DFT results

bare Cu(111), reaction SiMe2(tBu)(NMe2) → SiMe2(tBu)* + NMe2* (SiMe2(tBu)(NMe2) = (tert-butyl)(dimethylamino)dimethylsilane), 0.88 nm² cell by optB88-vdW//r2SCAN+rVV10 (remark: not checked against measurements) -> reaction energy (from the separated reactants to the adsorbed products) -0.15 eV
otherwise H-covered Si(110), reaction BH2* + H* → BH* + H2(g) (elimination from an adsorbed fragment; the group's H leaves with the other site's H, and its B atom bonds to that site) at two bonded surface atoms (Si-BH2 and Si-H), 1.25 nm² cell by HSE06-D3(BJ)//r2SCAN+rVV10 (remark: not checked against measurements) -> reaction energy (to the separated products) 2.04 eV, reaction energy (to the adsorbed products, before desorption) 1.98 eV, desorption energy of the gaseous product 0.06 eV